At the r2SCAN level, tetragonal KN3 shows a formation energy of -0.20 eV per atom. In experiments on it, the formation enthalpy is -0.33 kcal/mol.
At the r2SCAN level, Ho2Ge2O7 [Fd-3m] shows a cell volume per atom of 10.9 Å³/atom.
According to r2SCAN+rVV10, KMn4SbSe3 [I4mm] has a maximum atomic magnetic moment μ_max of 4.07 μ_B, a saturation magnetization of 0.00 T, a magnitude of the spin polarisation P at the Fermi energy of 0.0 % and a magnetic energy difference ΔE = E_other − E_FM (lowest-energy other order) of -317 meV per magnetic atom.
At the r2SCAN level, δ′-Ti2N [I41/amd] shows a phonon contribution to the resistivity at T = 300 K along the best-conducting axis of 34.96 μΩ·cm, a resistivity anisotropy ρ_max/ρ_min of 1.32, an electrical resistivity due to phonon scattering at 77 K, calculated with Ziman's formula and the r2SCAN functional of 3.94 μΩ·cm, a temperature coefficient of the phonon-limited resistivity at 300 K in r2SCAN of 0.42 % per K, a r2SCAN Drude scattering time τ at 300 K of 13.4 fs and a ħω_p (r²SCAN) of 3.09 eV.
According to r2SCAN, BaPbLaF7 [Imm2] has a net spin moment of 0.00 Bohr magnetons per atom.
According to Boltzmann equation in PET-MAD, on a structure that the potential relaxed and DFT didn't, BaZn2P2 [I4/mmm] (temperature: 300) has an average phonon thermal conductivity at 300 K from Boltzmann transport with an ML potential of 4.34 W/m·K, a largest principal value of the lattice thermal conductivity tensor at 300 K (machine learning interatomic potential, phonon BTE) of 4.77 W/m·K, a Boltzmann-transport lattice thermal conductivity κ_l along the poorest-conducting direction at 300 K from a machine-learned force field of 3.46 W/m·K, a MLIP-based Boltzmann-transport lattice thermal conductivity anisotropy (highest/lowest direction) at 300 K of 1.38, a κ_L,avg (300 K, isotopically pure, BTE, MLIP) of 4.40 W/m·K and a mean ratio of phonon linewidth to phonon frequency at 300 K from the Boltzmann equation with MLIP force constants of 2.4 %.
According to r2SCAN+rVV10, averaged at 300 K, SrGeI4 [P21/m] has an average hole effective mass of 3.09 m_0.
At the PBEsol level, TaRuRh2 [P4/mmm] shows an Allen–Dynes logarithmic average frequency of 19.9 meV, a clean-limit London penetration depth of 38 nm, a clean-limit coherence length of 937 nm and a λ⟨ω²⟩ of 187 meV².
At the HSE06 level, RbScO2 [R-3m] shows a net spin moment of 0.00 Bohr magnetons per atom.
At the r2SCAN level, Ni3BeH [P4/mmm] shows a room-temperature resistivity of 6.0 μΩ·cm.
At the r2SCAN+rVV10 level, MgTaCO [P4/nmm] shows a net spin moment of 0.00 Bohr magnetons per atom.
At the r2SCAN level, BaHg [Pm-3m] shows a density ρ of 7.77 g/cm3, an energy of cohesion of 1.84 eV per atom and a density of states at the Fermi level of 0.69 per eV per atom.